Simulation summary

Compound	Space group	Theory	Remark	Result
Sr₃ZnTa₂O₉	P3̄m1	r2SCAN + SOC	-	SOC-induced valence-band spin splitting 0.00 meV; valence-band spin-splitting strength αv 0.00 eV Å; conduction-band split-off energy 0.34 eV; conduction band spin-splitting energy 0.00 meV; coefficient α of the linear-in-k spin splitting in the conduction band 0.00 eV Å
MnFe₂Cl₆	Ibam	r2SCAN+U+rVV10	-	average Mn Bader charge 1.44 e; average Fe Bader charge 1.35 e; average Cl Bader charge -0.69 e
ordered Cs₁.₅Rb₀.₅TlI₃	C2/m	r2SCAN+rVV10	-	rubidium electric field gradient (Vzz) 1.37 ×10²¹ V/m²; Rb-site field-gradient asymmetry parameter 0.09; Rb NQCC (absolute value) 4.41 MHz; max. NQR freq. (Rb) 2.21 MHz; thallium electric field gradient (Vzz) 1.62 ×10²¹ V/m²; Tl-site field-gradient asymmetry parameter 0.10
Y₃NiIn₅	P6̄2m	r²SCAN	-	Y 4d electron count per atom (filled states) 2.1; centroid of the occupied Y 4d PDOS (EF = 0) -2.05 eV; Ni 3d electron count per atom (filled states) 8.9; centroid of the occupied Ni 3d PDOS (EF = 0) -1.86 eV; In 5s electron count per atom (filled states) 1.0; centroid of the occupied In 5s PDOS (EF = 0) -6.23 eV
Ba₂PdPt₄Ge₃	P4̄m2	r²SCAN	-	ε2 at 0.5 eV excluding the intraband (Drude) term 74; ε2 at 0.75 eV excluding the intraband (Drude) term 35; ε2 at 1 eV excluding the intraband (Drude) term 28; ε2 at 1.25 eV excluding the intraband (Drude) term 23; ε2 at 1.5 eV excluding the intraband (Drude) term 18; ε2 at 2 eV excluding the intraband (Drude) term 13
TlRhF5	C2/c	r²SCAN	-	formation enthalpy -1.82 eV atom⁻¹
gamma-CaCl₂·4H₂O	-	r2SCAN+rVV10	-	mh* along b 1.9 m₀; effective mass of holes in the [101] direction 12 m₀; hole effective mass at 21° from the a axis 28 m₀
ordered Mn₂Se₂.₅S₀.₅	C2/m	r²SCAN	metallic, and in good metals electrons carry most of the heat	Pugh's ratio B/G 1.93; longitudinal sound velocity 4.03 km/s; S-wave velocity VS 2.23 km/s; average elastic wave velocity vm 2.49 km/s; Debye temperature 268 K; κ_min 0.62 W/(m·K)